First-principles data

At the MACE-MPA-0+D3(BJ) (machine-learned potential) level, Cd2Hg2Se3S (C2, No. 5) shows a vt (polycrystal) of 1.287 km/s and a Debye characteristic temperature from elastic data of 142.1 K.
At the WC level, Ru3AgNi2 (P3m1) shows a calculated band gap of 0.0 eV.